Simulation summary

BaAuSi2P3 (P21/m, #11) by DFT-PBEsol => transverse speed of sound in a polycrystal 2.102 km/s, elastic Debye temperature 246.8 K
HgBe4STe4 (R3m, #160) by DFT-r2SCAN => volume 23.2 Å³/atom
HfTaW2C4 (Cmmm), on the lattice of HfTaNb2C4 by DFT (LDA) => density of states within about 0.2 eV of the Fermi level 0.381 states/eV per atom
delta-Pd2Al3 (P-3m1, #164), external pressure of 4.5 GPa by r²SCAN+SOC => density of states within about 0.2 eV of the Fermi level 0.210 states/eV per atom
Mo2GeSi3 (Amm2) by r²SCAN+SOC => volume 13.8 Å³/atom
SrGaAs (P3m1, #156) by PBEsol on HSE06 bands + SOC => electron mobility at 300 K (mean over directions) 80.48 cm²/(V s), electron mobility at 300 K (in the basal plane) 103.7 cm²/(V s), electron mobility at 300 K (along c) 34.07 cm²/(V s), hole mobility at 300 K (mean over directions) 263.1 cm²/(V s), hole mobility at 300 K (in the basal plane) 282.3 cm²/(V s), hole mobility at 300 K (along c) 224.9 cm²/(V s)
La4Mg3Ga (R-3m, #166), external pressure of 2 GPa by DFT-HSE06 => volume 28.7 Å³/atom
Y2Si2Se7 (C2/m, #12) by BEEF-vdW => volume 29.1 Å³/atom
Pt2Cu3 (C2/m, #12) by DFT-HSE06 => lowest optical phonon at the zone centre (negative if imaginary) 101.5 cm⁻¹
Cs3KAu2AsP (Pm, #6) by optB88-vdW (remark: doubtful) => mean electron mass 0.42 m_e
MoSi2-type Au2Al, biaxially strained by +1% in the (001) plane, cell otherwise fixed by DFT-HSE06 (remark: without LO-TO splitting) => top optical phonon 178 cm-1
HgAt2 (P42/nmc, #137) by HLE17 => hole mass (harmonic mean over directions) 0.558 m_e